[ωB97X-D3(BJ)] Ir(Me-amd)(CO)2 + HI → IrH(Me-amd)I(CO)2 (oxidative addition, gas phase), Me-amd: N,N'-dimethylacetamidinate (remark: the path may end in a higher isomer of the product): Hirshfeld charge of the iridium atom in the product = 0.18 e